Calculated properties

ZrZnAlIn (space group Pmmm) / r2SCAN+SOC (remark: doubtful: it includes the strain energy of another functional's geometry) / enthalpy of mixing ΔH_mix from the P4/mmm end members ZrZnAl₂ and ZrZnIn₂: 25.93 meV per atom
La₂GeMoO₈ (space group I4̄), +2.4% isotropic strain within the (001) plane / DFT (PBEsol) / strain energy: 10.45 meV per atom / average in-plane stress (tensile positive): 5.060 GPa
EuIrCuZn (space group R3m) / MACE-MPA-0 (machine-learned potential) / frequency of the lowest Γ-point optical mode (negative values denote imaginary frequencies): 64.49 cm-1
Pd4CuAl3 (space group P4/mmm) / r2SCAN+SOC / formation energy per atom: -0.75 eV atom⁻¹
CaPt₃P (space group I4mm) / DFT (PBEsol) / cell volume per atom: 17.1 A^3/atom
BaZrF₆ (space group Cmme), +3% isotropic strain within the (001) plane / DD-r2SCANH / computed energy band gap: 11.73 eV
Cu₃AuSn₄Sb₄ (space group P4̄3m) / r2SCAN+rVV10 (remark: doubtful: it includes the strain energy of another functional's geometry) / enthalpy of mixing ΔH_mix from the F4̄3m end members AuSnSb and CuSnSb: 8.325 meV per atom
Cd₂Mg₂HgZnS₆ (space group Cm) / LC-ωPBE / computed energy band gap: 7.57 eV
SrCaIr₄Ge₄ (space group Cmmm) / hybrid DFT (HSE06) (remark: without LO-TO splitting) / highest Γ-point phonon frequency: 267 cm-1
CaPdTe (space group F4̄3m) / rVV10 / frequency of the lowest Γ-point optical mode (negative values denote imaginary frequencies): 92.84 cm-1
stannite-type Cu₂HgGeS₄ / mTASK / computed energy band gap: 0.75 eV; vs experimental value: Cu2HgGeS4 (high-temperature orthorhombic, Pmn21): band gap = 1.6 eV
GeN₂ (space group Pa3̄), constrained to the SiN₂ lattice / DFT (r2SCAN) / frequency of the lowest Γ-point optical mode (negative values denote imaginary frequencies): 253.8 cm-1
LaRh₂Si₂C (space group I4/mmm) / MS0 / cell volume per atom: 16.1 A^3/atom
Ca₂NI (space group P6₃/mmc), +3% isotropic strain within the (101̄0) plane / DFT (LDA) / cell volume per atom: 22.4 A^3/atom
MoWAl₄ (space group Cmmm) / DFT (r2SCAN) / frequency of the lowest Γ-point optical mode (negative values denote imaginary frequencies): -156.0 cm-1
BrI (space group Cmcm) / r2SCAN+D3(BJ) (remark: doubtful: it relaxed to a cell whose proportions differ from the given one's by over 8%) / highest Gamma-point phonon wavenumber of the calculated cell: 171.4 cm-1
SrBi2S6 (space group P-31m), +2% uniaxial strain along [1-100] / DFT (r2SCAN) / cell volume per atom: 28.2 A^3/atom
SrCa₄CdSe₆ (space group C2/m), -3.6% isotropic strain within the (010) plane / r2SCAN+SOC / strain energy: 23.74 meV per atom / average in-plane stress (tensile positive): -4.188 GPa
CrMn₂Si (space group Fm3̄m) / mBEEF / cell volume per atom: 10.6 A^3/atom
CdAlAsTe (space group R3m) / DFT (r2SCAN) / bulk modulus B_0: 55 GPa
ScZrRu2 (space group Fm-3m) / SCAN / near-Fermi-level density of states (DOS, window half-width ≈ 0.2 eV): 0.413 states/eV per atom / avg. Fermi velocity v_F: 7.055 10⁵ m/s
MgZnPbSnS4 (space group P2/m), +2.4% uniaxial strain along [010], other dimensions held / SCAN0 / computed direct band gap: 1.511 eV
BaMgB2O5 (space group C2) / SCAN+rVV10 / formation energy per atom: -3.01 eV atom⁻¹
Cs₃KRb₂Au₃Cl₃ (space group Cm) / DFT (r2SCAN) / cell volume per atom: 41.2 A^3/atom